Simulation summary

At the PBEsol level, delta′-niobium(III) nitride (10-10) [P63/mmc] (10.2 Å thick) shows a mean NN distance of 2.152 Å, a slab thickness d between the centres of the outermost atoms of 9.015 Å and a shortest interatomic distance of 2.118 Å.
At the rev-vdW-DF2 level, a sheet of CrBr3 [R-3] (1 layer) shows a mean NN distance of 2.502 Å, a distance between the outermost atomic planes of 2.871 Å and a cell length a of 6.325 Å.
According to PBE, the (111) surface of Pd [Fm-3m] (6.8 Å film) has a mean NN distance of 2.787 Å, a slab thickness d between the centres of the outermost atoms of 4.559 Å and a shortest interatomic distance of 2.787 Å.
According to PBEsol, Ag1 Cu1 Ga2 O4 (11-20) [P-6m2] (7.5 Å thick) has a mean NN distance of 1.901 Å, a slab thickness d between the centres of the outermost atoms of 6.089 Å and a shortest interatomic distance of 1.824 Å.
According to PBEsol, ordered In0.5Ga0.25Al0.25As (010) [Cm] (6.2 Å thick) has a mean NN distance of 2.496 Å, a slab thickness d between the centres of the outermost atoms of 4.758 Å and a shortest interatomic distance of 2.424 Å.
At the PBE level, the (11-20) surface of ZrTiCS [R3m] (10.0 Å film) shows a mean NN distance of 2.240 Å, a slab thickness d between the centres of the outermost atoms of 8.876 Å and a shortest interatomic distance of 2.067 Å.
At the PBE level, the (11-20) surface of NbVC [P3m1] (6.1 Å film) shows a mean NN distance of 2.022 Å, a slab thickness d between the centres of the outermost atoms of 4.500 Å and a shortest interatomic distance of 1.939 Å.
At the LDA level, a (001) film of LiZn (about 7 Å thick, with Mg for the outermost Li) shows a mean NN distance of 2.573 Å, a distance between the outermost atomic planes of 6.473 Å and a first-neighbor distance from a substitutional site to the film's host atoms of 2.739 Å.
At the PBEsol level, Al1 Au1 Ni2 Sb2 (11-20) [R3m] (8.3 Å thick) shows a mean NN distance of 2.487 Å, a slab thickness d between the centres of the outermost atoms of 6.518 Å and a shortest interatomic distance of 2.367 Å.
According to PBEsol, Cr1 Ru2 Si1 (110) [Fm-3m] (6.2 Å thick) (remark: not the ground state) has a mean NN distance of 2.485 Å, a slab thickness d between the centres of the outermost atoms of 4.221 Å and a shortest interatomic distance of 2.436 Å.
At the PBE level, Al1 As2 K2 Na1 (010) [Ibam] (15.1 Å thick) shows a mean NN distance of 2.880 Å, a slab thickness d between the centres of the outermost atoms of 12.81 Å and a shortest interatomic distance of 2.558 Å.
At the PBEsol level, orthorhombic perovskite lanthanum gallium oxide (100) (8.3 Å thick) shows a mean NN distance of 2.024 Å, a slab thickness d between the centres of the outermost atoms of 7.429 Å and a shortest interatomic distance of 1.883 Å.
According to r²SCAN, C1 Cr2 N1 Nb2 (110) [P4mm] (8.6 Å thick) has a mean NN distance of 2.043 Å, a slab thickness d between the centres of the outermost atoms of 6.873 Å and a shortest interatomic distance of 1.970 Å.
At the PBEsol level, the (110) surface of Pb3S2Se [I4/mmm] (6.0 Å film) shows a mean NN distance of 2.695 Å, a slab thickness d between the centres of the outermost atoms of 2.801 Å and a shortest interatomic distance of 2.651 Å.
According to PBEsol, the (100) face of titanium(II) selenide (TiSe) [Pnma] (12.8 Å thick) (remark: doubtful: the cells may differ in a second way, such as a distortion that only some of them made, so their differences needn't come from the stated change) has a mean NN distance of 2.534 Å, a slab thickness d between the centres of the outermost atoms of 12.46 Å and a shortest interatomic distance of 2.497 Å.
According to PBE, Al2 Rh1 Ru1 (110) [P4/mmm] (4.2 Å thick) has a mean NN distance of 2.559 Å, a slab thickness d between the centres of the outermost atoms of 2.107 Å and a shortest interatomic distance of 2.557 Å.
At the PBE level, C49 titanium disilicide (001) (3.6 Å thick) shows a mean NN distance of 2.452 Å, a slab thickness d between the centres of the outermost atoms of 2.020 Å and a shortest interatomic distance of 2.365 Å.
According to PBEsol, the (10-10) surface of Ti2CN [R-3m] (5.2 Å film) has a mean NN distance of 1.944 Å, a slab thickness d between the centres of the outermost atoms of 4.179 Å and a shortest interatomic distance of 1.915 Å.
According to PBE, Ir2 Ru1 (0001) [P-3m1] (20.1 Å thick) has a mean NN distance of 2.679 Å, a slab thickness d between the centres of the outermost atoms of 17.67 Å and a shortest interatomic distance of 2.660 Å.
According to LDA, the (010) surface of WMo2 [Cmmm] (6.6 Å film) has a mean NN distance of 2.633 Å, a slab thickness d between the centres of the outermost atoms of 4.270 Å and a shortest interatomic distance of 2.624 Å.
According to PBEsol, the (001) face of metallic silver (Ag) (12.2 Å thick) has a mean NN distance of 2.846 Å, a slab thickness d between the centres of the outermost atoms of 10.04 Å and a shortest interatomic distance of 2.837 Å.
At the PBE level, the (0001) surface of hcp Au [P63/mmc] (12.2 Å film) shows a mean NN distance of 2.922 Å, a slab thickness d between the centres of the outermost atoms of 9.804 Å and a shortest interatomic distance of 2.922 Å.
At the PBEsol level, Ga2 Nb1 Sb2 Sc1 (010) [Amm2] (5.9 Å thick) shows a mean NN distance of 2.787 Å, a slab thickness d between the centres of the outermost atoms of 4.288 Å and a shortest interatomic distance of 2.706 Å.
According to PBE, the (11-20) surface of AlBN2 [P3m1] (7.2 Å film) has a mean NN distance of 1.597 Å, a slab thickness d between the centres of the outermost atoms of 6.012 Å and a shortest interatomic distance of 1.438 Å.
At the PBE+D3(BJ) level, a two-dimensional structure of ordered BiSbS0.5Te2.5 [Pm] (2 layers thick) shows a mean NN distance of 2.936 Å, a distance between the outermost atomic planes of 17.57 Å and a mean interlayer distance of 10.04 Å.
According to r²SCAN, alpha-quartz silicon(IV) oxide (0001) (7.3 Å thick) has a mean NN distance of 1.577 Å, a slab thickness d between the centres of the outermost atoms of 6.473 Å and a shortest interatomic distance of 1.513 Å.
At the PBEsol level, a two-dimensional structure of ordered Sn0.5Ge0.5Te1.5Se0.5 shows a mean NN distance of 2.732 Å, a distance between the outermost atomic planes of 3.628 Å, a cell length a of 3.823 Å, a lattice parameter b of 6.718 Å, an average distance from Se to its 3 nearest neighbors of 2.649 Å and an average distance from Te to its 3 nearest neighbors of 2.867 Å.
At the PBEsol level, a sheet of In2GaSb3Te9 shows a mean NN distance of 2.904 Å, a distance between the outermost atomic planes of 7.036 Å, a cell length a of 7.274 Å, an average distance from In to its 6 nearest neighbors of 2.987 Å and an average distance from Ga to its 6 nearest neighbors of 2.883 Å.
At the PBE level, Al1 Co2 Ni1 (100) [I4/mmm] (7.1 Å thick) shows a mean NN distance of 2.440 Å, a slab thickness d between the centres of the outermost atoms of 5.425 Å and a shortest interatomic distance of 2.401 Å.
At the r²SCAN level, the (010) surface of GaAl4Sb5 [Imm2] (10.9 Å film) shows a mean NN distance of 2.658 Å, a slab thickness d between the centres of the outermost atoms of 9.241 Å and a shortest interatomic distance of 2.640 Å.
At the PBE+D3(BJ) level, a two-dimensional structure of S1 Se1 W1 [R3m] (2 layers thick) shows a mean NN distance of 2.454 Å, a distance between the outermost atomic planes of 9.473 Å and a mean interlayer distance of 6.211 Å.
According to r²SCAN, the (10-10) face of aluminium nitride (AlN) (13.5 Å thick) has a mean NN distance of 1.845 Å, a slab thickness d between the centres of the outermost atoms of 11.55 Å and a shortest interatomic distance of 1.761 Å.